DFT results

r2SCAN run on TiFe2Co3 (space group Cmmm, no. 65) finished: volume = 12.1 Å³ per atom
r2SCAN run on YCuSi3 (space group P2/m, no. 10) finished: volume = 17.0 Å³ per atom
r2SCAN run on Ba3Rh2IrO9 (space group R-3m) finished: volume = 13.9 Å³ per atom
r2SCAN+rVV10 run on Rb3CeBi2S6 (space group C2/m, no. 12) finished: volume = 28.8 Å³ per atom